Computed values

At the r2SCAN + Boltzmann transport with a constant mean free path level, α-Al3Y (relaxed using the r2SCAN functional) (remark: not checked against measurements) shows a transverse orbital magnetoresistance Δρ/ρ at Bλ = 100 T nm (averaged over three axes) of 2.5 %, a transverse orbital magnetoresistance Δρ/ρ at Bλ = 1000 T nm (averaged over three axes) of 58 %, a longitudinal orbital MR (three-axis average, field × mean free path = 100 T nm) of 1.3 % and a longitudinal orbital MR (three-axis average, field × mean free path = 1000 T nm) of 31 %.
According to DD-RSH-CAM, the tantalum interstitial in monoclinic hafnium oxide has a Ta–O nearest-neighbour bond length for charge +5 of 1.88 Å, a Ta–O nearest-neighbour bond length for charge +4 of 1.94 Å, a Ta–O nearest-neighbour bond length for charge +3 of 2.01 Å, a Ta–O nearest-neighbour bond length for charge +2 of 2.08 Å, a Ta–O nearest-neighbour bond length for charge +1 of 2.07 Å and a Ta–O nearest-neighbour bond length for charge 0 of 2.06 Å.
According to HSE06-D3(BJ)//r2SCAN+rVV10, the etch step (*Si)SiF3 + HCl(g) → *SiH + SiClF3(g) (HCl breaking the last Si-Si back bond; once the site has reacted with 2 HF) on Si(111) capped by a monolayer of H, one on each topmost Si (surface unit cell of 1.15 nm²) (remark: r2SCAN+rVV10 missed its lab check on barriers; a higher saddle may lie on the way; other bonds change too) has an activation barrier relative to the adsorbed state of 1.89 eV, an energy of the transition state relative to the isolated reactants of 1.67 eV and an energy barrier of the back reaction from the adsorbed products of 2.27 eV.
According to HSE06 (relaxed in HSE06), the O2 interstitial in amorphous InGaZnO4 with a low mass density of 5.24 g cm⁻³ (cavity-adjacent position occupied in the 0 charge state by spin-triplet O2, both O atoms uncoordinated by metal, εF at the CBM, chemical potential taken from O2 gas) (remark: a learned potential made the glass; not checked against measurements, and a related check on crystals missed; without dispersion; one site in one model) has a formation energy in charge state 0 of 0.17 eV, a formation energy in charge state -1 of -0.29 eV and a formation energy in charge state -2 of -0.61 eV.
At the optB88-vdW//rev-vdW-DF2 level, the reaction MoCl4* + SiCl3* → MoCl3* + SiCl4* on Si-terminated tetragonal MoSi2(112) (remark: this method puts whole depositions too far uphill) shows a reaction energy relative to isolated adsorbed species, without coadsorbate interactions of -0.53 eV.
At the CCSD(T)//ωB97X-D3(BJ) level, the gas-phase dissociative electron attachment e⁻ + SiOBr → SiO⁻ + Br (remark: not checked against measurements) shows a thermodynamic threshold energy at 0 K of 1.03 eV.
According to r2SCAN on HSE06 geometries, a complex of the carbon self-interstitial and the nitrogen interstitial in 4H-silicon carbide in P63mc, hexagonal (4H polytype, charge 0, spin 1/2, about C1 symmetry, nucleus: C with 4 Si at 1.82 to 1.91 Å, 2.83 Å from the atom with the most spin) (remark: this charge is never the stable one; in a test radical the isotropic part was over 25% off the all-electron value) has an isotropic ¹³C hyperfine coupling constant of 36.4 MHz and a b(¹³C) (where A∥ = a + 2b) of 3.88 MHz.
At the transition-state theory on r2SCAN+rVV10 level, the reaction O-[C3H9Si]* + MoCl5 → O-MoCl4* + [C3H9Si]Cl at a full inhibitor layer of (dimethylamino)trimethylsilane (bound by SiMe3(NMe2) + H* → SiC3H9* + C2H7N; 3.0 per nm²) on hydroxylated ZrO2(-111) in the monoclinic phase, with 4.5 bridging OH/nm² (1.33 nm² supercell, gas pressure 10 Pa) (remark: not checked against measurements; a higher saddle may lie on the way; a surface atom is drawn up, over an unknown barrier; an unconfirmed saddle; other bonds change too; with estimated vibrations) shows an activation energy of the reaction from the adsorbed state, from the local Arrhenius slope at 400 °C of 0.61 eV, a lg(A/s⁻¹) for the forward reaction of the adsorbed reactant, T = 400 °C of 12.0, a common logarithm of the forward reaction rate coefficient (per second, from the adsorbed state) at 400 °C of 7.4, a log10 of the reverse rate constant in s⁻¹ at 400 °C of 0.5 and a log10 of the reaction probability per surface collision at 400 °C of -7.0.
At the ωB97M(2)//PBE0-D3(BJ) level, the gas-phase reaction AsH2(NHMe) → AsH + MeNH2 (remark: not checked against measurements) shows a ΔH_298K for the reaction of 130.3 kJ mol⁻¹.
According to PBEsol ΔSCF on r2SCAN geometries, a complex of a substitutional nitrogen impurity at the oxygen site and an oxygen-site vacancy in zincite (zinc oxide) (charge -1, atom: Zn with 1 N at 1.91 Å and 2 O at 2.02 Å, 1.8 Å from the defect) (remark: such values missed their lab check, which had only other elements) has a change in zinc 2p binding energy from its perfect-crystal value of -0.42 eV.
At the r2SCAN level, an extra Mo atom in amorphous TaC (relaxed from the largest voids, mean over sites) (remark: a learned potential made the glass) shows a QB(Mo) at the TS of the lowest-Ea hop of 0.77 e, a volume of the Bader basin of Mo at the easiest hop's saddle of 14.9 Å3, a local magnetic moment of Mo at the transition state of the lowest-barrier jump of 0.0 Bohr magnetons and a d_min(Mo–X), X = any atom, at the lowest-energy-barrier saddle point of 2.06 Å.
According to r2SCAN molecular dynamics, the As primary knock-on atom (PKA) in gallium arsenide in F-43m, cubic ([-0.2 -1 -0.57] recoil in a 144-atom cell at 0 K, 4-fold Ga coordination, launched 29° from the vector to a bonded neighbour, initial line of flight passing 1.2 Å from the Ga atom 2.1 Å ahead) (remark: not checked against measurements; from the kinematics of one head-on collision with a free atom) has a threshold H ion energy for any lasting displacement damage of 412 eV, a threshold He ion energy for any lasting displacement damage of 112 eV, a threshold B ion energy for any lasting displacement damage of 49.0 eV, a threshold F ion energy for any lasting displacement damage of 33.5 eV, a threshold Ar ion energy for any lasting displacement damage of 23.8 eV and a threshold As ion energy for any lasting displacement damage of 21.6 eV.
According to RPBE-D3//r2SCAN+rVV10, butanal adsorbed on Si0.5Ge0.5(100)-(2×1), with one H on each dimer atom (molecular adsorption, coverage 0.82 nm⁻²) (remark: not checked against measurements; one random arrangement of the alloy; at best metastable, as a reacted form is lower in r2SCAN+rVV10) has an electronic adsorption energy ΔE_ads, exothermic negative of -0.26 eV.
According to rev-vdW-DF2, N(CH3)2(a) + CH3OH(a) → HN(CH3)2(a) + CH3O(a) on a Mo(111) surface (remark: not checked against measurements) has a reaction energy relative to isolated adsorbed species, without coadsorbate interactions of -0.50 eV.
According to r2SCAN+rVV10, polar orthorhombic (Pca21) ZrO2 with Sr on 3.12% of the cation sites and compensating vacancies on 1.56% of the O sites ((111) film at 0% biaxial strain, one quasi-random Zr31SrO63 cell, single domain, axis 1 the long one and 3 along the polarization as counted from fluorite) (remark: not checked against measurements) has a d33,eff of a clamped film along the film normal of -2.86 pm/V.
According to r2SCAN, GaN (P63mc) with Se on 2.08% of the N sites (9.2×10²⁰ cm⁻³) (periodic array of neutral dopants, at the undoped r2SCAN lattice, no spin-orbit coupling) (remark: not checked against measurements) has a number of conduction-band electrons per donor of 1.
According to harmonic transition-state theory on r2SCAN+rVV10//rev-vdW-DF2, surface decomposition of CH3C* to CH2C* + H* on the Si termination of tetragonal-phase WSi2(112) (remark: the same calculation in rev-vdW-DF2 missed its lab check on barriers; the surface itself rearranges) has a log10 of the reverse reaction rate per site in s⁻¹ at unit coverages and 300 °C of 2.7.
At the PBEsol on r2SCAN geometries level, amorphous Ru46W28N26 with one added Ru atom (largest interstitial voids as initial sites, relaxed, arithmetic mean over sites) (remark: the same calculation in r2SCAN missed its lab check; a learned potential made the glass; some hops end in hardly any well; the glass settled further at some sites; single hops understate the barrier to diffusion) shows a minimum single-hop barrier of 1.18 eV and a solution energy at the transition state of the lowest-barrier hop (bulk Ru reference) of 1.85 eV.
At the LDA level, Pca2₁ Hf0.5Zr0.5O2 with 6.25% Si on the cation sites (epitaxially strained to the (001) plane of the polar phase at 0% biaxial strain, in its own lowest-energy orientation, single Hf15Zr15Si2O64 SQS) (remark: not checked against measurements; the monoclinic phase is strongly distorted) shows an energy relative to the monoclinic film of 17.6 meV per formula unit.
At the RPBE level, O* on clean W(110) (adsorbate surface density 0.88 × 10¹⁸ m⁻²) shows a minimum O-W distance between adsorbate O and surface W of 2.06 Å.
At the r2SCAN + spin-orbit coupling + Boltzmann transport with a constant relaxation time level, YNi12B6 in R-3m (r2SCAN structure) (remark: the same calculation in r2SCAN missed its lab check on Hall coefficients for a constant mean free path) shows an ordinary RH (B ∥ a, B → 0, 295 K) of -0.811 ×10⁻¹⁰ m³/C, a low-field ordinary Hall coefficient RH at 295 K for B ∥ c of 1.40 ×10⁻¹⁰ m³/C and a direction-averaged ordinary low-field Hall coefficient RH at 295 K (negative for electrons) of -0.074 ×10⁻¹⁰ m³/C.
At the detailed balance with unit sticking on optB88-vdW//rev-vdW-DF2 level, adsorbed cyclo[C(CH2CH3)(SiCl3)CHCHCHCH] on the Si-terminated NiSi2(111) surface (remark: the same calculation in rev-vdW-DF2 missed its lab check on binding energies) shows a log10 k_des (s⁻¹) at 200 °C of 8.4, a log10 k_des (s⁻¹) at 300 °C of 10.3 and a log10 k_des (s⁻¹) at 400 °C of 11.5.
At the optB88-vdW//rev-vdW-DF2 level, CCHC on the (0001) surface of ruthenium (remark: the same calculation in rev-vdW-DF2 missed its lab check) shows a formation energy referenced to gas-phase CH4 and H2 of 3.42 eV.
At the transition-state theory on HSE06-D3(BJ)//r2SCAN+rVV10 level, the reaction O-[C4H12NSi]* + MoCl5 → O-MoCl4* + [C4H12NSi]Cl at a full inhibitor layer of bis(dimethylamino)dimethylsilane (bound by SiMe2(NMe2)2 + H* → SiC4H12N* + C2H7N; 2.1 per nm²), less one molecule per cell, on amorphous SiO2 surface with an OH density of 4.1 nm⁻² (1.45 nm² supercell, gas pressure 10 Pa) (remark: not checked against measurements; one patch of a glass that a learned potential made; the reference layer relaxed to a lower form; the slab has a lower form; with estimated vibrations) shows a common logarithm of the forward reaction rate coefficient (per second, from the adsorbed state) at 400 °C of -5.3.
At the r2SCAN+rVV10 level, free-standing TiO2 in the rutile structure (P42/mnm, (100) slab, thickness = 6 cation layers) (2×2 slab, 3 NH replacing as many O per surface per 54 Å² cell) (remark: not checked against measurements; sensitive to the arrangement of H) shows an effective coordination number (ECN) in cation layer 1, counting from the face with higher E_vac of 4.6, an effective coordination number (ECN) in cation layer 2, counting from the face with higher E_vac of 5.8, an effective coordination number (ECN) in cation layer 3, counting from the face with higher E_vac of 5.9, an effective coordination number (ECN) in cation layer 4, counting from the face with higher E_vac of 5.9, an effective coordination number (ECN) in cation layer 5, counting from the face with higher E_vac of 5.8 and an effective coordination number (ECN) in cation layer 6, counting from the face with higher E_vac of 4.6.
According to LAK on r2SCAN geometries, an O atom (bonded to 1 In, 1 Ga and 1 Zn; 3.47 Å from the defect) at an O vacancy holding two H (charge +2; as one H on metal and a hydroxyl; the missing O was bonded to 2 In and 1 Zn; nearest metals In at 1.9 Å, Zn at 2.3 Å, In at 2.6 Å, Ga at 2.9 Å and Ga at 3.3 Å) in amorphous In-Ga-Zn oxide (In:Ga:Zn = 3:2:1) (remark: such values missed their lab check; a learned potential made the glass) has a nuclear quadrupole coupling constant C_Q of ¹⁷O of 2.99 MHz.
At the HSE06-D3(BJ)//r2SCAN+rVV10 level, the reaction Al* + 3 F* + 3 HBr(g) → Al vacancy + AlBr3(g) + 3 HF(g) at a top Al atom (originally bonded to 3 O and 3 F) on fluorinated α-phase Al2O3(0001) with 15.3 F per square nanometre (surface unit cell of 1.37 nm²) (remark: r2SCAN+rVV10 missed its lab check on which materials etch) shows an overall reaction energy, normalised to the number of atoms removed of 4.99 eV.
At the rev-vdW-DF2//r2SCAN+rVV10 level, Mo(C6H6)2 adsorbed on AlN(0001) surface terminated by NH2 on three quarters of the top Al and by NH3 on the remaining quarter (1.00 nm² surface unit cell) (remark: not checked against measurements; a structure isn't fully relaxed; the polar slab has an unscreened field) shows an energy of molecular adsorption, with negative values meaning bound of -0.52 eV.
According to r2SCAN+rVV10, the ZrN/o-HfO2/ZrN stack in short circuit ((001)-oriented Pca2_1 film, N-terminated (111) electrodes) (thickness 8 cation planes, NaCl-type ZrN strained to the film, abrupt single-domain model, cubic fluorite as the polarization reference, plane index starting at the interface that P points away from) (remark: not checked against measurements; the electrode is strained by up to 6.9%; an electrode reconstructed) has an out-of-plane polar shift between the cation and anion sublattices at cation layer 2 of 0.41 Å, an out-of-plane polar shift between the cation and anion sublattices at cation layer 3 of 0.34 Å, an out-of-plane polar shift between the cation and anion sublattices at cation layer 4 of 0.35 Å, an out-of-plane polar shift between the cation and anion sublattices at cation layer 5 of 0.35 Å, an out-of-plane polar shift between the cation and anion sublattices at cation layer 6 of 0.36 Å and an out-of-plane polar shift between the cation and anion sublattices at cation layer 7 of 0.37 Å.
According to B2GP-PLYP-D3(BJ)//ωB97X-D3(BJ), the gas-phase EI fragmentation pathway RhH2Cl + e⁻ → RhHCl + H⁺ + 2e⁻ (remark: not checked against measurements; a species has a lower, rearranged form) has a thermodynamic threshold energy at 0 K of 16.30 eV.
At the r2SCAN level, the polar Pca2₁ phase of Hf0.5Zr0.5O2 with 6.25 cat.% Sb and compensating vacancies on 1.56% of O sites (zero stress, one Hf15Zr15Sb2O63 SQS supercell, coherent switching, oxygen moving across the cation planes, Pbcm pathway) (remark: the same calculation in r2SCAN+rVV10 missed its lab check; real films switch at far lower fields) shows an Ec (intrinsic, max. path slope, forward) of 15.6 MV/cm and an intrinsic Ec from the steepest slope of the path (backward) of 16.4 MV/cm.
According to HSE06, interstitial F in Si2ON2 in Cmc21 (remark: a lower state may be missing; a further charge may be stable; this method missed its lab check) has a most positive stable charge of 1 e and a lowest stable defect charge state of -1 e.